compound & symmetry & system & theory & remark & result \\
\hline
4H-carborundum & P6$_3$mc & N$_{C}$ defect (site 2 of 2), biaxial ε$_∥$ = -1% on (0001), doping level 1/16 & DFT-LDA & doubtful & net magnetic moment of the simulation cell (spin only) 0.001 Bohr magnetons; max. atomic spin moment m$_s$ 0.000 Bohr magnetons \\
BaNi$_2$PAs(100) surface & I4mm & 5.9 Å thick film & DFT (PBEsol) & - & surface energy σ 0.96 J m⁻² \\